{"compound": "shorted FeCAP made of (001)-oriented Pca21 Hf₀.₅Zr₀.₅O₂ and Mo(110) electrodes", "system": "8 cation planes thick, ordered alloy, bcc Mo strained to fit the film, abrupt single-domain model, polarization counted from cubic fluorite, with Mo in place of all the outermost cations and 1 O added for each outermost cation at its top interface, polarized toward the top interface", "method": "RPBE on r2SCAN+rVV10 geometries", "remark": "not checked against measurements", "shift of the top interface's electron barrier from the stoichiometric interface's [eV]": 0.78}
{"compound": "short-circuited Pt(111)/Hf₀.₅Zr₀.₅O₂(111)/Pt(111) capacitor with the film in the ferroelectric Pca2_1 phase", "system": "6 cation planes thick, ordered alloy, fcc Pt strained to fit the film, abrupt single-domain model, polarization counted from cubic fluorite, with Ta in place of all the outermost cations and 1/2 O added for each outermost cation at its top interface, polarized away from the top interface", "method": "r2SCAN+rVV10", "remark": "not checked against measurements; an electrode reconstructed; an electrode reconstructed in the reference capacitor", "shift of the top interface's electron barrier from the stoichiometric interface's [eV]": -0.63}